## Ti₃AlC(001)/a-HfO₂/Ti₃AlC(001) stack, Hf atom (bonded to 6 O at 1.95 to 2.26 Å; 3.1 Å into the amorphous HfO2 from the electrode's outer plane) in a stack
LAK ΔSCF on r2SCAN geometries results
remark: atoms' shifts narrowly missed their lab check; one small model of the interface; the stack's own moments are left out; a final state screened by an electron from the metal, up to 1 eV under the poorly screened one; the oxide's binding energies are probably too high
ΔBE (Hf 4f, Fermi-referenced solid minus vacuum-referenced HfF₄ gas): -8.02 eV

## triboron silicide in #74
optB88-vdW//rev-vdW-DF2 results
remark: not checked against measurements
Gibbs free energy of formation at 200 °C (harmonic approximation): -0.044 eV per atom
Gibbs free energy of formation at 300 °C (harmonic approximation): -0.044 eV per atom
Gibbs free energy of formation at 400 °C (harmonic approximation): -0.044 eV per atom

## gaseous SiCl3(OPh), name: trichloro(phenoxy)silane
PBE0-D3(BJ)//ωB97X-D3(BJ) results
remark: not checked against measurements
vertical IE: 9.03 eV
IP_ad: 8.44 eV
adiabatic electron affinity: 0.64 eV
E(neutral) − E(anion) at the anion's equilibrium geometry: 2.76 eV

## 4H-SiC in P63mc, Ti on Si's site next to a vacancy of C, on the hexagonal site of C and the quasi-cubic site of Si, net spin 0 μB at charge +2 and 1 μB at charge +1
DD-r2SCAN results
charge-state transition level (2+/+) referenced to the VBM: 0.97 eV
charge-state transition level (2+/+) under the CBM: 2.53 eV

## hcp Cd in P63/mmc, r2SCAN structure
r2SCAN+SOC results
a-axis ρ₀λ figure of merit in the constant-mean-free-path approximation: 12.4 ×10⁻¹⁶ Ω m²
(ρ₀λ)_c, constant mean free path: 12.6 ×10⁻¹⁶ Ω m²
resistivity × mean free path (constant MFP, based on direction-averaged conductivity): 12.5 ×10⁻¹⁶ Ω m²

## bare tungsten(110), tetrakis(dimethylamido)zirconium adsorbed on a full inhibitor layer of bis(dimethylamino)dimethylsilane (bound by SiMe2(NMe2)2 → SiC4H12N* + C2H6N*; 1.3 per nm²), supercell area of 1.48 nm²
transition-state theory on r2SCAN+rVV10 results
remark: not checked against measurements; with estimated vibrations
Arrhenius desorption activation energy of the intact molecule at 250 °C: 0.68 eV
log₁₀ of the Arrhenius prefactor for desorption of the intact molecule, in s⁻¹, at 250 °C: 19.0
150 °C rate constant for desorption as the intact molecule, as log10(k/s⁻¹): 10.8
250 °C rate constant for desorption as the intact molecule, as log10(k/s⁻¹): 12.4

## H at an interstitial site in amorphous In-Ga-Zn oxide (In:Ga:Zn = 1:1:2 at. ratio), Δμ = 0 relative to ½H₂, EF = CBM, sample 4 with 162 atoms
HISS results
remark: a learned potential made the glass; not checked against measurements; includes a lasting rearrangement of the glass
formation energy of a hydroxyl with two nearby trapped electrons at the most stable site in charge state -1: -0.69 eV

## non-crystalline In–Ga–Zn oxide with [In]:[Ga]:[Zn] = 2:1:3, O atom (bonded to 1 In and 3 Zn; 3.98 Å from the defect) at interstitial H (charge -1; as H on metal; nearest metals Zn at 1.7 Å, In at 2.0 Å, Zn at 3.0 Å, In at 3.0 Å and Zn at 3.5 Å)
HSE06 on r2SCAN geometries results
remark: such values missed their lab check; a learned potential made the glass; usually not the lowest form at this charge
C_Q(¹⁷O): 3.14 MHz

## BaBi₃ in #221, relaxed using the r2SCAN functional
PBEsol + Boltzmann transport with a constant mean free path results
remark: the same calculation in r2SCAN missed its lab check; without dispersion, so weakly bound layers or chains may lie too far apart; the lattice has imaginary phonons at 295 K in one or more functionals
apparent carrier concentration from the magnitude of the mean Hall coefficient at 295 K: 4.08 ×10²² cm⁻³
carrier Hall mobility normalised to a mean free path of 1 nm at 295 K: 1.12 cm2/V·s

## InGaZnO₄ (amorphous, low density, 5.24 g/cm³), In atom (bonded to 4 O; to 5 O without the defect; 2.45 Å from the defect) at an O vacancy (charge 0; the missing O was bonded to 2 In and 1 Ga; nearest metals In at 2.4 Å, In at 2.5 Å, Ga at 3.1 Å, Ga at 3.4 Å and In at 3.5 Å)
r2SCAN results
remark: such values missed their lab check, which had only other elements; a learned potential made the glass
QCC C_Q for In-115: 333 MHz
asymmetry ηQ of the quadrupole coupling tensor: 0.17

## AlN(0001), with NH2 on three in four of the top Al atoms and NH3 on the rest, after replacing 3.0 NH2 per nm² by Br, 1.00 nm² cell
HSE06//r2SCAN+rVV10 results
remark: a rebuilt layer, which a real surface needn't reach; the polar slab has an unscreened field
HOMO level of the slab's upper half relative to vacuum: -7.06 eV

## beta-trisilicon tetranitride, H-Si pair (Hᵢ–Si_N), charge -1, spin 1/2, on the N site with 3 Si at a mean 1.74 Å, about C1 symmetry, nucleus: Si with 1 H at 1.57 Å and 3 Si at 2.14 to 2.22 Å, part of the defect and with the most spin
HSE06 results
remark: this charge is never the stable one; the isotropic part lacks core polarization
isotropic ²⁹Si hyperfine parameter A_iso: -487 MHz
silicon-29 dipolar hyperfine coupling constant (A∥ − A_iso)/2: 13.4 MHz

## gas-phase dissociative ionization e⁻ + TiCl4(NMe3) → TiCl4 + NMe3⁺ + 2 e⁻
B2GP-PLYP-D3(BJ)//ωB97X-D3(BJ) results
remark: not checked against measurements
reaction threshold energy from thermochemistry at 0 K: 8.50 eV

## La-doped wurtzite GaN with La on 33.3% of cation sites, (0001)-oriented film at +1% biaxial strain, single Ga₃₂La₁₆N₄₈ special quasirandom structure
PBEsol results
remark: not checked against measurements
unit-cell parameter a: 3.465 Å
cell length c: 5.452 Å

## a free-standing (100) film of 8 cation layers cut from tetragonal (P42/nmc) Hf0.5Zr0.5O2, indexed on a 3.6 × 3.6 × 5.2 Å cell, Hf and Zr in alternate planes, with 5 H2O taken up on each face per 37 Å² cell
LDA on r2SCAN+rVV10 geometries results
remark: not checked against measurements; some molecules are loosely bound and turn easily; sensitive to the arrangement of H
absolute electrostatic potential energy difference between the vacuum regions on either side of the slab: 0.59 eV

## gaseous Ge(SiH3), name: (silyl)germanium
binary-encounter-Bethe (BEB) theory on Hartree-Fock orbitals with an ωB97M-V threshold results
remark: not checked against measurements
total ionisation cross section σ_ion for 50 eV electrons: 9.20 Å²
total ionisation cross section σ_ion for 70 eV electrons: 8.87 Å²
total ionisation cross section σ_ion for 100 eV electrons: 7.98 Å²
total ionisation cross section σ_ion for 200 eV electrons: 5.66 Å²
total ionisation cross section σ_ion for 500 eV electrons: 3.05 Å²
total ionisation cross section σ_ion for 1000 eV electrons: 1.78 Å²

## TiO₂:La,H (rutile, 1 La_Ti + 1 H_i in 8 f.u.), lowest-energy ordering found, stress-free lattice, symmetry P1, ideal rutile axes chosen so that a ≤ b, single domain, mechanically clamped response at 0 K
r2SCAN+rVV10 with PBEsol's Born charges and ε∞ results
remark: this method missed its lab check; the rutile cell is partly reconstructed; undoped rutile TiO2 comes out much too soft
c-axis large-signal dielectric constant κ for a ±1 MV/cm field swing: 54.9
induced dipole moment per unit volume at 1 MV/cm along +c or −c, whichever is dielectrically stiffer: 4.47 μC/cm2
energy storage density at 1 MV/cm in the stiffer direction along the c axis: 2.19 J/cm³
dielectric polarization induced by a c-axis bias of 1 MV/cm of the softer polarity: 5.08 μC/cm2
stored energy density at 1 MV/cm along c (softer field polarity): 2.60 J/cm³

## reaction MoI4(g) → Mo(s) + 4 I(g)
optB88-vdW//rev-vdW-DF2 results
remark: this method missed its lab check, putting depositions too far uphill
ΔE_rxn (electronic): 5.58 eV
reaction free energy at 200 °C with each gas at 1 bar: 4.23 eV
reaction free energy at 300 °C with each gas at 1 bar: 3.94 eV
reaction free energy at 400 °C with each gas at 1 bar: 3.66 eV

## dehydrated amorphous SiO₂ with strained, exposed Si sites and 1.4 free OH/nm², Si atom (in H5Si2; bonded to 2 H and Si, and to O of the surface) of reacted Si2H6 (split into H5Si2 (on O) and H (on Si)), surface coverage 0.69 nm⁻²
r2SCAN ΔSCF on r2SCAN+rVV10 geometries results
remark: its lab check passed, but had no case like this; one small patch, and a learned potential made the glass; the surface is metastable, as it has a lower form; other products may be lower
Si 2p3/2 binding energy (referenced to the vacuum level of the adsorbate-free surface, calibrated to one measured line): 106.67 eV
binding energy offset of the silicon 2p3/2 photoemission peak from the substrate's own peak: -2.14 eV
initial-state contribution to the Si 2p3/2 core-level shift relative to the substrate peak: -1.77 eV
screening component of the substrate-referenced silicon 2p3/2 binding-energy shift: -0.37 eV

## tetragonal (P42/nmc) HfO2 with Ce on 6.25% of the cation sites, with the dopants filling adjacent cation planes in turn, normal to the polar phase's b axis, stress-free, Hf30Ce2O64 cell
r2SCAN results
remark: not checked against measurements
average high-frequency dielectric constant ε∞: 4.88

## copper in #225, Zn_Cu at the ESF on the (111) plane
r2SCAN results
zinc Bader net charge at the nearest site to the fault plane: 0.24 e
nearest-neighbour distance of Zn at the site closest to the fault plane: 2.544 Å
net atomic charge of Zn from Bader analysis, far from the fault: 0.24 e
nearest-neighbor distance of Zn far from the fault: 2.543 Å
defect relaxation volume away from the fault, in the bulk-like region: 1.9 Å3

## gaseous Ge(CH2tBu)Cl3⁻, doublet, anion of: trichloro(neopentyl)germane
ωB97X-D3(BJ) results
Hirshfeld partial charge on germanium: 0.23 e
Hirshfeld charge on the neopentyl ligand: -0.23 e
minimum Hirshfeld atomic charge q(Cl): -0.36 e
maximum Hirshfeld atomic charge q_max(Cl): -0.28 e
Hirshfeld atomic spin population of germanium: 0.47
Hirshfeld spin population on the neopentyl ligand: 0.09

## a-HfO₂ (6.7 OH/nm²), H2O adsorbed on a full inhibitor layer of butylphosphonic acid (bound by BuPO3H2 + OH* → PC4H10O3* + H2O; 3.3 per nm²), supercell area of 1.19 nm²
transition-state theory on HSE06-D3(BJ)//r2SCAN+rVV10 results
remark: r2SCAN+rVV10 missed its lab check on layers' densities and losses; includes a rearrangement of the surface; one patch of a glass that a learned potential made
Arrhenius desorption activation energy of the intact molecule at 250 °C: 0.69 eV
150 °C rate constant for desorption as the intact molecule, as log10(k/s⁻¹): 8.9
250 °C rate constant for desorption as the intact molecule, as log10(k/s⁻¹): 10.5
350 °C rate constant for desorption as the intact molecule, as log10(k/s⁻¹): 11.5
450 °C rate constant for desorption as the intact molecule, as log10(k/s⁻¹): 12.3

## gas-phase FeH(CO)₃ fragmenting into Fe(CO)₃ and atomic hydrogen
PBE0-D3(BJ)//ωB97X-D3(BJ) results
remark: not checked against measurements
BDE at 0 K: 2.51 eV